Calculated properties

r²SCAN+U run on Ba4Mn3SnO12 [R-3m, rhombohedral] finished: largest atomic moment = 2.59 μB, magnetisation = 0.00 T, lead of parallel spins over the best other order = -27 meV per magnetic atom
r²SCAN+U+rVV10 run on high-temperature tetragonal La2NiO4 finished: largest atomic moment = 1.59 μB, magnetisation = 0.00 T, lead of parallel spins over the best other order = -144 meV per magnetic atom [measured: La2NiO4 (phase not stated): ordered moment = 1.68 μB (for Ni, neutron diffraction)]
DFT (r2SCAN) run on NaCl-type iron mononitride finished: largest atomic moment = 3.58 μB, magnetisation = 0.00 T, size of the spin polarisation at Fermi level = 0.0 %, lead of parallel spins over the best other order = -62.3 meV per magnetic atom
DFT (r2SCAN) run on KTiS2 [R-3m, rhombohedral] finished: largest atomic moment = 0.78 μB, magnetisation = 0.00 T, size of the spin polarisation at Fermi level = 0.0 %, lead of parallel spins over the best other order = -0.6 meV per magnetic atom
r²SCAN+U run on SrVO3 [I4/mcm] finished: largest atomic moment = 0.74 μB, magnetisation = 0.00 T, lead of parallel spins over the best other order = -11 meV per magnetic atom
r²SCAN+rVV10 run on RuTcBr2Cl4 [C2/m, monoclinic] finished: largest atomic moment = 1.79 μB, magnetisation = 0.00 T, lead of parallel spins over the best other order = -72 meV per magnetic atom
DFT (r2SCAN) run on NiMnSe2 [Pna21] finished: largest atomic moment = 4.17 μB, magnetisation = 0.39 T, lead of parallel spins over the best other order = 48.5 meV per magnetic atom
r²SCAN+U run on KNaNi2F6 [Fm-3m] finished: largest atomic moment = 1.73 μB, magnetisation = 0.00 T, lead of parallel spins over the best other order = -77 meV per magnetic atom
DFT (r2SCAN) run on NpSi [Pnma, orthorhombic] finished: largest atomic moment = 3.86 μB, size of the spin polarisation at Fermi level = 4 %
DFT (r2SCAN) run on CoNi4In [F-43m, cubic] finished: largest atomic moment = 1.85 μB, magnetisation = 0.51 T, size of the spin polarisation at Fermi level = 52 %, lead of parallel spins over the best other order = 46 meV per magnetic atom
r²SCAN+U run on Na3Mn4Pd8O24 [C2/m, monoclinic] (remark: the magnetic order is undecided) finished: largest atomic moment = 3.42 μB, magnetisation = 0.33 T, lead of parallel spins over the best other order = 0.0 meV per magnetic atom
r²SCAN+U run on BiCrO4 [P6222] (remark: the magnetic order is undecided) finished: largest atomic moment = 0.79 μB, magnetisation = 0.12 T, size of the spin polarisation at Fermi level = 100 %, lead of parallel spins over the best other order = 1 meV per magnetic atom
DFT (r2SCAN) run on GdAg2In [Fm-3m] finished: largest atomic moment = 7.13 μB, magnetisation = 0.00 T, size of the spin polarisation at Fermi level = 0.0 %, lead of parallel spins over the best other order = -14 meV per magnetic atom
DFT-PBEsol run on CrFe2AlB4 [Pmmm] finished: largest atomic moment = 1.11 μB, magnetisation = 0.44 T, size of the spin polarisation at Fermi level = 12 %, lead of parallel spins over the best other order = 16 meV per magnetic atom
r²SCAN+rVV10 run on CuMgO2 [P4/mmm] finished: largest atomic moment = 0.47 μB, magnetisation = 0.00 T, lead of parallel spins over the best other order = -51 meV per magnetic atom
r²SCAN+rVV10 run on CoBr2·2H2O [C2/m, monoclinic] finished: largest atomic moment = 2.48 μB, magnetisation = 0.00 T, lead of parallel spins over the best other order = -4 meV per magnetic atom